Within DFT-r2SCAN, CaSb₂O₆ in P3̄1m (same cell size and shape as PbSb₂O₆) is found to have a lowest optical phonon at the zone centre (negative if imaginary) of 123.0 cm⁻¹, a mean electronic relative permittivity of 3.283, a long-wavelength refractive index (mean over directions) of 1.812 and a birefringence (extraordinary less ordinary index) of -0.189.
Within DFT-PBE, tetragonal Mn2Sb in P4/nmm (-0.8% biaxial strain in the (001) plane) is found to have a strain normal to the (001) plane of 0.494 %.
Within PET-OMAD-S (machine-learned potential), L12 Mg₃Sn is found to have a shear modulus (Hill average) of 26.15 GPa, a Young's modulus (Hill average) of 66.99 GPa, an elastic constant C11 of 75.77 GPa, an elastic constant C12 of 38.52 GPa, an elastic constant C44 of 32.83 GPa and a Poisson's ratio (Hill average) of 0.281.
A two-dimensional structure of ordered Hf₀.₅Zr₀.₅S₂ was studied in MACE-MPA-0 (machine-learned potential), where its lowest optical phonon at the zone centre (negative if imaginary) equals 49.24 cm⁻¹.
A sheet of Sb2OTe2 was studied in HSE06@PBE, where its calculated smallest direct gap equals 1.610 eV.
Cu in Fm-3m was studied in DFT (LDA), where its bulk modulus equals 200 GPa. Experiment gives it a bulk modulus of 140 GPa (fcc).
Pb2HfZrO6 in Fm-3m was studied in DFT (LDA) (remark: doubtful), where its hole mass (harmonic mean over directions) equals 1.575 m_e.
SnO2 in P42/nmc was studied in DFT-PBEsol (remark: doubtful), where its hole mass (harmonic mean over directions) equals 1.051 m_e.